First-principles data

Q: What does HSE06 ΔSCF on r2SCAN geometries give for an O atom (neighbours Ga at 1.85 Å (which has 4 O), Ga at 1.88 Å (4 O), In at 2.20 Å (6 O)) in amorphous InGaZnO₄ with a low mass density of 4.75 g cm⁻³ (defect-free, quenched sample 6) (remark: not checked against measurements; a learned potential made the glass)?
A: The O 1s core-level binding energy shift relative to the O average in the defect-free film is -0.09 eV.

Task: estimate the transition-state theory on HSE06-D3(BJ)//r2SCAN+rVV10 result for the etch step (*NH)(*O)2SiF + CH3F(g) → (*O)2SiF2···*NH(CH3) (CH3F adding across the Si-N back bond; NH in place of one of the site's O neighbours) on α-cristobalite SiO₂(101) with 4.9 Q3 silanols per nm² (1.63 nm² cell) (remark: r2SCAN+rVV10 missed its lab check on barriers).
Answer: log10 of the rate per empty site in s⁻¹ for gas-phase reactant at 1 Torr crossing the barrier at 25 °C -41.3, log10 of the rate per empty site in s⁻¹ for gas-phase reactant at 1 Torr crossing the barrier at 250 °C -22.9, log10 of the rate per empty site in s⁻¹ for gas-phase reactant at 1 Torr crossing the barrier at 600 °C -12.9, log10 of the surface reaction rate constant in s⁻¹ at 25 °C, from the adsorbed state -35.6, log10 of the surface reaction rate constant in s⁻¹ at 250 °C, from the adsorbed state -15.4 and log10 of the surface reaction rate constant in s⁻¹ at 600 °C, from the adsorbed state -4.6

Task: estimate the DD-r2SCAN result for the point defect Bᵢ in baddeleyite-type hafnium oxide (net spin 0 μB at charge +1 and 1 μB at charge 0) (remark: one charge is never the lowest (negative U); the host also self-traps holes; such values missed their lab check).
Answer: luminescence band width at 0 K for capture of a hole by the defect with charge 0 0.65 eV

Task: estimate the PBEsol on HSE06 geometries result for the point defect As_Al in α-alumina in R-3c (charge -3, spin 1/2, about C1 symmetry, nucleus: Al with 6 O at 1.83 to 1.98 Å, 4.56 Å from the atom with the most spin) (remark: this charge is never the stable one; the isotropic part lacks core polarization).
Answer: ²⁷Al Fermi contact coupling A_iso 31.6 MHz and axial hyperfine coupling constant b of ²⁷Al with A∥ = a + 2b 1.39 MHz

Task: estimate the HSE06 (relaxed in HSE06) result for amorphous indium gallium oxide (In:Ga = 1:5) with self-trapped holes forming a peroxide defect of charge +2 (on atoms within a few Å of an O site at the top of the valence band, originally bonded to Ga at 1.82 Å, Ga at 2.07 Å, In at 2.08 Å) (remark: a learned potential made the glass; not checked against measurements, and a related check on crystals missed; one site in one model; a lower form of another sort isn't counted).
Answer: correlation energy U -0.18 eV

Q: What does r2SCAN+rVV10 on rescaled rev-vdW-DF2 geometries give for inward diffusion of O at the Si-terminated MnP-type RhSi(011) surface (axes b < a < c, 1.3 O atoms/nm², from its most stable site on the surface to that up to 2.15 Å deep) (remark: not checked against measurements)?
A: The overall energy barrier without zero-point correction is 2.81 eV.

Q: What does HSE06 ΔSCF on r2SCAN geometries give for the point defect S_As in CuAu-I ordered InGaAs₂ (In and Ga in alternate (001) planes (the real alloy is mostly random), charge +1, atom: In with 3 As at 2.61 to 2.62 Å and 1 S at 2.66 Å, 2.7 Å from the defect) (remark: such values missed their lab check, which had only other elements; one k-point can split like atoms by about 0.3 eV)?
A: The binding-energy shift of the In 3d photoemission peak from its position in the defect-free material is 0.58 eV.

Q: What does DFT-r2SCAN give for the point defect Cᵢ in wurtzite aluminum nitride in P6₃mc (net spin 1 μB at charge +1 and 2 μB at charge 0) (remark: the spin is unsure; this method missed its lab check)?
A: The (+/0) CTL above the VBM is 2.22 eV and the (+/0) CTL below the CBM is 2.68 eV.

Q: What does DFT (LDA) give for polar orthorhombic Hf₀.₅Zr₀.₅O₂ (space group Pca2_1) with 12.5% of the cations replaced by Ga and 12.5% by Nb (stress-free, one quasi-random Hf12Zr12Ga4Nb4O64 cell, single domain, axis 1 the long one and 3 along the polarization as counted from fluorite) (remark: not checked against measurements)?
A: The C11 is 321 GPa, the C22 is 365 GPa, the C33 is 377 GPa, the C23 is 129 GPa, the C13 is 97 GPa and the C12 is 120 GPa.

Q: What does LDA on r2SCAN+rVV10 geometries give for Sc_Al at the 180° domain wall parallel to (21-30) in hexagonal wurtzite AlN (an IDB* with a kink every 2½ cells, whose step moves those kinks, charge 0, one defect per 82 Å² of wall) (remark: not checked against measurements)?
A: The activation energy for the domain wall to step through the defect (easier direction) is 0.798 eV, the barrier to the wall stepping through the defect in the less favourable direction is 0.808 eV, the overall activation energy for the domain wall to cross the defect, easier direction is 1.068 eV, the overall DW propagation barrier across the defect site (harder direction) is 1.130 eV and the domain-wall motion barrier without the defect, for the same wall area is 0.976 eV.

Task: estimate the HISS result for H_i near the m-HfO₂(001)/a-SiO₂ interface (5.6 Å into the monoclinic HfO2 from interface 2, bonded to 1 O at charge +1, bonded to 3 Hf at charge -1) (remark: one site in one model; its depth differs with its charge; the same calculation in HSE06 missed its lab check).
Answer: E(+1/-1) − Ev, m-HfO₂ 4.61 eV

Task: estimate the DFT-PBEsol result for Ta-substituted BaTiO₃ perovskite (2 Ta replacing Ti, 1 Ba vacancy, 8-f.u. cell) (lowest arrangement found, stress-free, space group Cm, pseudocubic axes a ≤ b ≤ c, single domain at 0 K and fixed strain) (remark: the same calculation in r2SCAN+rVV10 missed its lab check; the cell is polar, so this may be a frozen ferroelectric's response).
Answer: minimum eigenvalue of the total (electronic + ionic) dielectric tensor 57.1, intermediate principal value of the static permittivity tensor 107 and maximum static dielectric eigenvalue ε_max 109

Task: estimate the r2SCAN+rVV10 result for one He atom on free-standing graphene with a divacancy (remark: r2SCAN+rVV10 missed its lab check on the few such cases measured).
Answer: potential energy at the permeation saddle point relative to infinite gas–sheet separation 3.00 eV, physisorption energy (negative if bound) -0.016 eV and activation energy for permeation from the physisorbed state 3.02 eV

Task: estimate the DFT-r2SCAN result for Cu vacancy pair in copper (Cu) in Fm-3m (remark: this method missed its lab check on diffusion in compounds, but not in pure metals).
Answer: formation energy E_f 2.27 eV

Q: What does DFT (LDA) give for perovskite SrTiO3 with 3 Ba for Sr in 4 formula units (lowest arrangement found, (111) film at 0% biaxial strain, space group Pm, pseudocubic axes a ≤ b ≤ c) (remark: the same calculation in r2SCAN+rVV10 missed its lab check; for one orientation of the dopants; the cell is polar, so this may be a frozen ferroelectric's response; r2SCAN+rVV10 missed a lab check of how strain shifts anatase's soft mode; omits the quantum motion that keeps real SrTiO3 non-polar)?
A: The polar soft-mode frequency ωSM along a is 101 cm-1, the ω_soft (E ∥ b) is 96 cm-1, the ω_soft (E ∥ c) is 96 cm-1, the fractional soft-mode contribution to ε_ion along a is 0.22, the fraction of the b-axis ionic permittivity due to the soft mode is 0.15 and the soft-mode dielectric strength normalised to the sum over all polar phonons (E ∥ c) is 0.15.

Task: estimate the HSE06 on r2SCAN geometries result for an O atom (neighbours Ga at 1.86 Å (which has 4 O), Ga at 1.87 Å (3 O), Zn at 2.10 Å (5 O); 3.18 Å from the defect) at an O vacancy (charge +1; the missing O was bonded to 2 Ga and 1 Zn; nearest metals Ga at 1.7 Å, Zn at 2.6 Å, Zn at 3.1 Å, Ga at 3.2 Å and Zn at 3.5 Å) in non-crystalline In–Ga–Zn oxide with [In]:[Ga]:[Zn] = 1:3:6 (remark: not checked against measurements; a learned potential made the glass; this form is never the stable one in HSE06).
Answer: A_iso(¹⁷O) -74.3 MHz, smallest-magnitude principal value of the ¹⁷O hyperfine tensor -65.0 MHz, oxygen-17 principal hyperfine parameter A of intermediate magnitude -65.4 MHz and oxygen-17 principal hyperfine parameter A of largest magnitude -92.4 MHz

Task: estimate the HSE06-D3(BJ)//r2SCAN+rVV10 result for the reaction GaCH3* → Ga* + CH3* (decomposition of an adsorbed fragment; the group's CH3 moves to a surface Si atom that is two bonds from its site) bridging the two atoms of one dimer (Si and Si) on Si(001)-(2×1) with no spectator adsorbates around the reaction site (2.36 nm² cell) (remark: r2SCAN+rVV10 missed its lab check on barriers; the surface rearranged as it relaxed).
Answer: activation barrier from the start of the path 1.01 eV and reverse barrier 2.04 eV

Task: estimate the DFT-HSE06 result for Al on Sc's site in cubic Sc2O3 in Ia-3 (on the 8a site with 6 O neighbours at a mean 2.12 Å).
Answer: lowest stable charge state q 0.00 e

Task: estimate the PBEsol on rescaled r2SCAN geometries result for the point defect Clᵢ in ruthenium (Ru) in P6₃/mmc (most stable site, Cl taken from Cl2 gas) (remark: not checked against measurements; the small cell strains the interstitial, raising its energy).
Answer: energy of solution ΔE_sol (ZPE not included) 6.63 eV and solution energy E_sol with r²SCAN ZPE 6.69 eV

Q: What does DFT-r2SCAN give for Ta impurity at the Sigma 11 (113) symmetric tilt boundary about [1-10] in fcc Rh (one solute atom per 0.84 nm²) (remark: not checked against measurements)?
A: The E(solute at its as-cleaved free-surface site) − E(solute on a substitutional site in bulk Rh) is 0.01 eV.

Task: estimate the r2SCAN on r2SCAN+rVV10 geometries result for the reaction As-Se + H2O → As-OH + H-Se of one molecule with one As-Se bond in non-crystalline As₂Se₃ (at one 2.5 Å bond picked as typical, with the attacked As bonded to 3 Se, and the leaving Se to 2 As at an angle of 88° to the bond) (remark: not checked against measurements; a learned potential made the glass).
Answer: energy of the unreacted molecule adjacent to the bond vs. the isolated molecule and guest-free glass 0.23 eV

Task: estimate the ωB97X-D3(BJ) result for gaseous SiH2FI⁺ (doublet, cation of: fluoroiodosilane).
Answer: centre-to-ligand Si–H distance 1.466 Å, distance between the silicon and fluorine atoms 1.567 Å, distance between the silicon and iodine atoms 2.566 Å, F–Si–H angle 114 deg, F–Si–I angle 104 deg and angle H-Si-H 121 deg

Q: What does DFT-HSE06 give for Sb on Zr's site in monoclinic ZrO2 in P21/c (charge 0, spin 1/2, about C1 symmetry, nucleus: O with 1 Sb at 2.04 Å and 2 Zr at 2.09 to 2.17 Å, 2.04 Å from the atom with the most spin) (remark: this charge is never the stable one)?
A: The p-orbital spin population in the atom's PAW sphere is 0.073 electrons.

Q: What does transition-state theory on rev-vdW-DF2//r2SCAN+rVV10 give for bis(ethylbenzene)molybdenum adsorbed on a full inhibitor layer of butanethiol (bound by BuSH → C4H9* + S* + ½ H2; 2.7 per nm²), less one molecule per cell, on bare W(110) surface (1.48 nm² cell, gas at 10 Pa) (remark: not checked against measurements; a structure isn't fully relaxed; with estimated vibrations)?
A: The log₁₀ of the equilibrium fractional surface coverage of the undissociated molecule at 250 °C, reactions excluded is -5.2.

Task: estimate the r2SCAN-D4//ωB97X-D3(BJ) result for the gas-phase ion-pair formation e⁻ + mmp → CH3OCH2C(O)CH3⁺ + CH3⁻ + e⁻ (parent molecule: 1-methoxy-2-methyl-2-propoxyl radical) (remark: not checked against measurements).
Answer: thermodynamic threshold (T = 0 K) 8.92 eV

Task: estimate the DFT-PBEsol result for wurtzite ZnO containing 16.7 at.% cadmium relative to total cations (stress-free, one quasi-random Zn40Cd8O48 cell) (remark: the same calculation in r2SCAN+rVV10 missed its lab check; the gap is narrow, which makes responses unsure).
Answer: high-frequency relative permittivity ε∞ perpendicular to c 6.19 and ion-clamped dielectric constant parallel to c 6.09

Q: What does DFT-r2SCAN give for B on Si's site in 3C-SiC in F-43m (charge -1)?
A: The direction-independent on-site spring constant k of boron is 15.7 eV/Å².

Task: estimate the r2SCAN+rVV10 result for wurtzite AlN with Sr on 4.17% of the cation sites and Ti on 4.17% of the cation sites (stress-free, one quasi-random Al44Sr2Ti2N48 cell, single domain).
Answer: clamped-ion e33 -0.48 C m⁻², e33, ionic part 2.11 C m⁻² and frozen-ion elastic constant C33 441 GPa

Task: estimate the r2SCAN on r2SCAN+rVV10 geometries result for the reaction B-O + H2O → B-OH + H-O of one molecule with one B-O bond in borosilicate glass with four B to 15 Si (modelled as Si30B8O72) (at one 1.36 Å bond picked as typical, with the attacked B bonded to 3 O, and the leaving O to 1 B and 1 Si at an angle of 150° to the bond) (remark: the same calculation in r2SCAN+rVV10 missed its lab check on reaction energies; the glass is a bond-switching model).
Answer: product-state energy with the free molecule plus empty glass as the zero of energy (negative = more stable) -0.13 eV

Q: What does ωB97M-V/SMD//B3LYP-D4 give for the second transition state in the aqueous cleavage of the Si-Ge bond of Si(GeH3)(OH)2-GeH3 (a cluster model of SiGe) by HF with acetic acid (3 further explicit waters, etchant at 1 mol/L, its parts already together, associative path; at this point: Si-Ge breaks)?
A: The Wiberg index of the scissile Si–Ge bond to the leaving group is 0.27, the central Si atomic charge (IAO) is 1.51 e and the net atomic charge of the leaving Ge from IAO population analysis is -0.34 e.

Q: What does optB88-vdW//rev-vdW-DF2 give for the reaction TiCpCl* → Ti(Cp)* + Cl* on Si-terminated TiSi(210) (axes b < c < a) (remark: the same calculation in rev-vdW-DF2 missed its lab check; the top lies below the separated reactants or products)?
A: The forward activation barrier from the adsorbed reactant is 0.93 eV.

Q: What does DFT-r2SCAN give for a Ga atom (bonded to 4 O; 3.48 Å from the defect) at interstitial H (charge -1; as H on metal; nearest metals Ga at 1.5 Å, Ga at 1.8 Å, Ga at 3.0 Å, Ga at 3.1 Å and Ga at 3.2 Å) in amorphous GaZnO_x (Ga/Zn = 5/1) (remark: not checked against measurements; a learned potential made the glass; usually not the lowest form at this charge; without the cell's charged background, about 0.2 eV higher per unit of positive charge; with the core hole its sign may differ)?
A: The initial-state gallium 1s core-electron binding energy minus its mean value in the film without defects is -0.26 eV and the initial-state Ga 1s core-level binding energy shift relative to the same atom in the defect-free structure is -0.45 eV.